{"compound": "rhombohedral ZrS₂ (zirconium disulfide)", "space_group": "R3̄m, #166", "system": "two-dimensional crystal, layer count 1", "method": "HSE06+D3", "cleaving energy [J m-2]": 0.22}
{"compound": "Nb14WFe", "space_group": "P4/mmm", "system": "neutral Nb vacancy (site 5 of 5), 32-atom cell, from the pure elements", "method": "DFT-PBEsol", "formation enthalpy [eV]": 3.23}
{"compound": "tetragonal Hf₅MnRh₄", "space_group": "P4/mmm, #123", "method": "HSEsol", "remark": "doubtful", "DOS within ~0.2 eV of E_F [states/eV per atom]": 0.662}
{"compound": "orthorhombic Zr₃S(010) slab", "space_group": "Cmcm, #63", "system": "10.0 Å slab", "method": "DFT-r2SCAN", "mean nearest-neighbour (NN) spacing [Å]": 2.710, "vertical distance between the film's topmost and bottommost nuclei [Å]": 8.646, "shortest interatomic distance d_min [Å]": 2.650}
{"compound": "BaGa5", "space_group": "P6/mmm", "system": "(11-20) surface, 9.1 Å film", "method": "DFT-PBEsol", "surface energy σ [J m-2]": 0.65}
{"compound": "monoclinic MgHgS₂", "space_group": "Cm, #8", "method": "sX-LDA", "theoretical lowest direct bandgap [eV]": 1.716}
{"compound": "tetragonal Y₅PdIn₄", "space_group": "P4/mmm, #123", "method": "DFT (LDA)", "DOS within ~0.2 eV of E_F [states/eV per atom]": 0.603}
{"compound": "monoclinic Tl₂Pb₂Se₃", "space_group": "C2/m, #12", "method": "PET-MAD-S 1.6 (machine-learned potential)", "G_Hill [GPa]": 9.70, "Young's modulus (Voigt–Reuss–Hill average) [GPa]": 24.88, "isotropic Poisson ratio (VRH)": 0.282, "isotropic aggregate V_P [km s⁻¹]": 2.025, "polycrystalline shear wave velocity [km s⁻¹]": 1.116, "Debye temperature from elastic constants [K]": 116.3}
{"compound": "Y8SiSe3S4", "space_group": "R-3m", "system": "I substituting for Se, 1 in 6", "method": "DFT (LDA)", "DOS within ~0.4 eV of E_F [states/eV per atom]": 0.377}
{"compound": "trigonal Ru₉Ir₅", "space_group": "P3m1, #156", "system": "Cu-for-Ir substitution (Cu_Ir) (site 2 of 5), doped with 6.67% copper", "method": "DFT-r2SCAN", "DOS within ~0.4 eV of E_F [states/eV per atom]": 0.874}
{"compound": "tetragonal Sn₂TiO₄", "space_group": "P4₂/mbc, #135", "system": "H-for-O substitution (H_O) (next to 1 Sn and 2 Ti), substitution level 1/16", "method": "DFT (LDA)", "remark": "doubtful: the moment doesn't fit the electron count, so bands are partly filled on this k-mesh", "total spin magnetic moment of the cell [μB]": 0.893, "highest spin moment of any atom [μB]": 0.472}
{"compound": "orthorhombic Hf₂TiVTa₄Ge₄", "space_group": "Amm2, #38", "method": "MS2", "remark": "doubtful: it includes the strain energy of another functional's geometry", "HfTiTa₂Ge₂–HfVTa₂Ge₂ mixing energy (I4mm endmembers as reference) [meV/atom]": -0.388}